{"formula": "reaction [B(C2H4NO2)(OH)2] + H2O ⇌ [B(C2H4NO2)(OH)3]⁻ + H⁺ in aqueous solution", "case": "ligand, in any protonation state: glycinate", "xc": "r2SCAN-D4/SMD//B3LYP-D4 with 12 explicit outer waters", "remark": "the same calculation in ωB97M-V/SMD missed its lab check; the method's mean absolute error on like measurements is 2.6 log units", "dissociation constant (pKa, 25 °C)": 5.4}
{"formula": "HCOOH* → COOH* + H* on Ir(111) precovered with 1.9 hfac nm⁻²", "case": "1.61 nm² cell, hfac: hexafluoroacetylacetonate", "xc": "RPBE//rev-vdW-DF2", "remark": "the reactant is unbound in this method, so this means little", "forward barrier E_a,fwd, referenced to the adsorbed reactant [eV]": 0.91}
{"formula": "surface reaction WOF4(ad) → WF4(ad) + O(ad) on the Si termination of tetragonal WSi2(112) in the presence of preadsorbed Si (14.5 atoms per nm²)", "case": "1.24 nm² surface supercell", "xc": "harmonic transition-state theory on r2SCAN+rVV10//rev-vdW-DF2", "remark": "the same calculation in rev-vdW-DF2 missed its lab check on clean surfaces' barriers; the search may have missed a lower arrangement of the layer; only an estimate, as no saddle converged; may be too fast, as any rise to the separated fragments isn't counted", "base-10 logarithm of the reactive sticking coefficient at 300 °C": -0.6}
{"formula": "decomposition of surface-bound CH3CH(CH3)OH to surface-bound CH3C(CH3)OH and H on Mo(110) with 1.7 coadsorbed C6H6 per nm²", "case": "1.75 nm² surface supercell", "xc": "harmonic transition-state theory on RPBE//rev-vdW-DF2", "remark": "any barrier to entering the layer is left out; may be too fast, as any rise to the separated fragments isn't counted", "log10 of the reactive sticking coefficient at 300 °C, neglecting site blocking by the layer": -15.0}
{"formula": "clean GaAs(110) surface", "case": "surface Ga atom (bonded to 3 As, and to O of the adsorbate; 0.4 Å below the adsorbate-free surface's top heavy atom; one of 3 alike) beside reacted N2O (split into N2 (with no bond to the surface) and O (on Ga)), coverage 0.74 × 10¹⁴ cm⁻²", "xc": "r2SCAN on r2SCAN+rVV10 geometries", "remark": "other products may be lower", "Bader charge on Ga in the ground state [e]": 0.89, "final-state Bader charge of Ga, including the core-hole charge [e]": 0.84, "max–min spread in initial-state Ga 2p3/2 chemical shifts among like atoms [eV]": 0.33}
{"formula": "β-Ga2O3", "sg": "C2/m", "case": "C on O's site next to Cl on O's site, charge 0, spin 1/2, on the O site with 3 Ga at a mean 1.91 Å and the O site with 4 Ga at a mean 2.01 Å, about Cs symmetry", "xc": "DD-PBE0 on HSE06 geometries", "remark": "this charge is never the stable one", "total carbon spin population [electrons]": 0.67, "total chlorine spin population [electrons]": 0.01, "total gallium spin population [electrons]": 0.11, "total oxygen spin population [electrons]": 0.21}
{"formula": "P42/nmc-phase HfO2 whose cation sites are 6.25% Na and whose O sites are 4.69% vacant, the vacancies compensating the dopant", "case": "fully relaxed Hf30Na2O61 supercell, one special quasi-random structure", "xc": "HSE06 hybrid DFT", "remark": "not checked against measurements; the tetragonal cell is distorted, and is tetragonal only on average", "theoretical E_gap (counting any defect levels) [eV]": 6.05}
{"formula": "ZnO(0001) (wurtzite, hydroxylated, 5.6 bridging OH/nm²)", "case": "surface Zn atom (bonded to 4 O; 1.3 Å below the adsorbate-free surface's top heavy atom; one of 2 alike) beside the adsorbed product of the step O-ZnMe* + H2O → O-Zn(OH)* + CH4 (earlier: ZnMe2 binds at O-H and loses Me as CH4), coverage 0.92 × 10¹⁴ cm⁻²", "xc": "PBEsol ΔSCF on r2SCAN+rVV10 geometries", "remark": "its lab check passed, but had no case like this; the slab has an unscreened polarization field; the slab's own field lowers the top's lines by roughly 0.2 eV against the substrate's; the product may have lower forms", "E_B(Zn 2p3/2) − E_B(substrate Zn 2p3/2) [eV]": 0.27}
{"formula": "MgSiO3 glass", "case": "one Ar atom, most stable site in a single supercell, center 2.69 Å from the nearest unperturbed host atom, shortest guest–host distance d(Ar–O) = 2.82 Å", "xc": "r2SCAN on r2SCAN+rVV10 geometries", "remark": "not checked against measurements; a learned potential made the glass", "ΔE_sol (free gas → dissolved state, negative if exothermic) [eV]": 0.20}
{"formula": "Nb2N", "sg": "P-31m", "case": "Hf migration by the vacancy mechanism, on Nb's site, paired with a vacancy of Nb, rich limits set by the pure elements or spontaneous vacancies, ignoring other compounds", "xc": "optB86b-vdW on r2SCAN geometries", "remark": "the same calculation in r2SCAN missed its lab check; diffusion in real samples may be far faster", "Q with thermal equilibrium vacancies (Nb-rich limit) [eV]": 6.18, "Q with thermal equilibrium vacancies (N-rich limit) [eV]": 4.61}
{"formula": "a-InGaZnO (In:Ga:Zn = 3:2:1)", "case": "Ga atom (bonded to 4 O at 1.81 to 1.86 Å), non-defective cell, melt-quench realization 6", "xc": "LAK on r2SCAN geometries", "remark": "such values missed their lab check; a learned potential made the glass", "gallium-71 quadrupolar coupling C_Q [MHz]": 14.0}
{"formula": "a-GaZnO (Ga:Zn = 1:5)", "case": "Zn atom (bonded to 4 O; 2.42 Å from the defect) at interstitial H (charge -1; as a hydroxyl; nearest metals Zn at 2.4 Å, Zn at 2.4 Å, Zn at 2.5 Å, Ga at 2.6 Å and Zn at 2.8 Å)", "xc": "LAK on r2SCAN geometries", "remark": "such values missed their lab check; a learned potential made the glass; metals trap two of the electrons, and in HSE06 such forms are almost never as stable as charge +1", "QCC C_Q for Zn-67 [MHz]": 19.4}
{"formula": "ZrO2 in the tetragonal P42/nmc phase with 6.25% yttrium and 3.12% molybdenum substitution on the cation sublattice", "case": "fully relaxed Zr29Y2MoO64 supercell, one special quasi-random structure", "xc": "DFT (PBEsol)", "remark": "not checked against measurements", "theoretical E_gap (counting any defect levels) [eV]": 2.49}
{"formula": "bilayer of GaSe-type Ga2SSe (S-Ga-Ga-Se from the bottom) on GaSe sliding from AbbA BccB to AbbA CaaC stacking", "case": "site order bottom to top, uppercase = anion, coherently strained layers", "xc": "DFT-LDA", "remark": "not checked against measurements", "peak interlayer shear stress (out of AbbA BccB stacking) [MPa]": 335}
{"formula": "gaseous AsF2", "case": "name: arsenic difluoride", "xc": "binary-encounter-Bethe (BEB) theory on G0W0 levels//ωB97X-D3(BJ)", "remark": "not checked against measurements", "total electron-impact ionization cross section at 10 eV [Å²]": 0.0550, "total electron-impact ionization cross section at 12 eV [Å²]": 0.221, "total electron-impact ionization cross section at 15 eV [Å²]": 0.496, "total electron-impact ionization cross section at 20 eV [Å²]": 1.47, "total electron-impact ionization cross section at 30 eV [Å²]": 3.22, "total electron-impact ionization cross section at 50 eV [Å²]": 4.90}
{"formula": "Ru", "sg": "P6_3/mmc, #194", "case": "adsorbed atomic B on the (0001) surface, unreconstructed, on the close-packed B step with triangular microfacet, vicinal (01-19), mean terrace 10.5 Å, A and B steps in alternation, one B per 8.1 Å of step edge, step-adsorbed B binding 1 Ru of the step edge, 1 Ru of the terrace and 2 Ru of the step foot", "xc": "DFT (PBEsol)", "remark": "converged only to about 0.04 eV", "WF shift vs. the pristine surface [eV]": 0.07}
{"formula": "CdTe:As (F-43m, N_As = 9.0×10²⁰ cm⁻³, 6.25% of Te sites)", "case": "periodically repeated neutral impurity, at the pure host's r2SCAN+rVV10 lattice constants, SOC not included", "xc": "TASK on r2SCAN geometries", "remark": "the same calculation in HSE06 missed its lab check", "theoretical E_g(charged) − E_g(neutral) for the undoped host with as many holes in jellium [eV]": 0.033, "optical band gap widening (undoped host, same hole concentration, jellium background) [eV]": 0.393, "m*_opt (undoped host + jellium, same hole concentration) [m0]": 0.646, "bare plasma energy of the undoped host with the same number of holes in jellium [eV]": 1.39}
{"formula": "pristine Rh(111)", "case": "N atom (bonded to 2 H and C, and to Rh of the surface) of intact adsorbed tBuNH2, coverage 1.01 × 10¹⁴ cm⁻²", "xc": "r2SCAN on r2SCAN+rVV10 geometries", "Bader charge on N in the ground state [e]": -1.11, "final-state Bader charge of N, including the core-hole charge [e]": -1.24, "increase in the adsorbate's Bader electron population with the core hole (an overestimate of the charge transfer)": 0.49}
{"formula": "cubic BN (F-43m) with a 6.25% Sn fraction on the B sublattice (5.3×10²¹ cm⁻³)", "case": "regularly spaced neutral dopants, constrained to the pristine r2SCAN cell, no SO coupling", "xc": "LAK on r2SCAN geometries", "remark": "not checked against measurements; the Fermi level is uncertain", "Fermi energy E_F above the conduction-band minimum (CBM) [eV]": 0.953}
{"formula": "Al(CH3)2Cl* dissociation to Al(CH3)2* and Cl* on the Al/Ir-terminated IrAl(110) surface at a preadsorbed F coverage of 9.8 nm⁻²", "case": "1.02 nm² surface supercell", "xc": "rev-vdW-DF2", "remark": "this method missed its lab check on clean surfaces' barriers; the surface itself rearranges; the layer rearranges into a higher form than its reference, and a lower one may exist; an adsorbed state may be short-lived; it may split as it lands; the layer has a lower arrangement that the search missed; the saddle has no imaginary mode on a rigid slab; the search may have missed a lower arrangement of the layer; may include a further rebuilding of the surface", "forward barrier E_a,fwd, referenced to the adsorbed reactant [eV]": 0.06}
{"formula": "aqueous cleavage of the Si-O bond of Si-OH at a corner of the cage Si4O6, whose other corners bear H (a cluster model of SiO2) by HF", "case": "plus 3 explicit H2O, etchant conc. 1 M, proceeding associatively", "xc": "ωB97M-V/SMD//B3LYP-D4", "remark": "this method missed its lab check", "G_rel of the reactant complex (RC) at 25 °C, with the infinitely separated reactants set to zero [kJ/mol]": 22.3, "G_rel of the 3rd TS (Si-O bond-breaking step, T = 25 °C, zero at isolated reactants) [kJ/mol]": 37.0}
{"formula": "aqueous Al–N oxidation reaction between H2O2 and the AlCl2(H2O)–NH2 molecular cluster model of AlN", "case": "3 additional explicit water molecules, 1 M etchant, stepwise oxidation", "xc": "PBE0-D3(BJ)/SMD//B3LYP-D4", "remark": "this method missed its lab check; the change with temperature is unreliable; B3LYP-D4 and ωB97M-V disagree, so the saddle may be misplaced; the metal has fewer neighbors than in many solids, so may react far more easily than its film; the metal may hold too few waters; ωB97M-V's barriers on metals are below measured ones", "log10 of the Eyring rate constant per bond (s⁻¹) at 80 °C and 1 M etchant": -10.6}
{"formula": "SiC", "sg": "F-43m, #216", "case": "Al on Si's site at the perfect screw dislocation, Burgers vector 1/2⟨110⟩, line along ⟨110⟩, core structure: glide set, reconstructed with a double period, one defect per 12.3 Å of line", "xc": "r2SCAN meta-GGA", "remark": "not checked against measurements", "ε(+1/0) − E_VBM,bulk at the core [eV]": 0.42, "ε(0/-1) − E_VBM,bulk at the core [eV]": 0.62}
{"formula": "Si", "case": "defect pair of a substitutional platinum dopant and a substitutional antimony dopant, charge 0, spin 1/2, about Cs symmetry, nucleus: Si with 4 Si at 2.35 to 2.37 Å, 5.94 Å from the atom with the most spin, mean of 2 alike", "xc": "PBEsol on HSE06 geometries", "remark": "the isotropic part lacks core polarization", "isotropic ²⁹Si hyperfine parameter A_iso [MHz]": -29.4, "anisotropic ²⁹Si hyperfine constant b (A∥ = a + 2b) [MHz]": -2.17}